Calculations on the etch step (*O)3Si(CH3) + HF(g) + H2O(g) → (*O)2SiF(CH3) + *OH + H2O(g) (HF breaking the Si-O back bond, with H2O as the proton's relay) on amorphous SiO2 with 4.1 Si-CH3 per nm² (at the Si that starts bonded to O at 1.61, O at 1.64, O at 1.66 and C at 1.84 Å, whose 1.66 Å bond breaks, 1.45 nm² cell) with RPBE//r2SCAN+rVV10 (remark: r2SCAN+rVV10 missed its lab check on barriers; may include the release of crowding strain; one patch of a glass that a learned potential made; one site of one small amorphous model) yield an energy barrier from the adsorbed reactants to the transition state of 1.27 eV, a TS energy relative to isolated reactants of 0.84 eV and an Ea,rev (from adsorbed products) of 2.80 eV. Calculations on the etch step (*Si)2(*SiBr)SiBr + HBr(g) → (*Si)2SiBr2 + *SiHBr (HBr breaking the Si-Si dimer bond) on dimer-reconstructed Si(100)-(2×1) surface with each dimer atom capped by one Br (1.18 nm² cell) with RPBE//r2SCAN+rVV10 (remark: r2SCAN+rVV10 missed its lab check on barriers) yield an intrinsic activation energy (relative to the adsorbed reactant) of 2.68 eV, a transition state energy with respect to the separated reactants of 2.74 eV, an activation barrier in the reverse direction of 1.22 eV and an overall activation barrier (maximum energy increase from any state to a subsequent one) of 2.74 eV.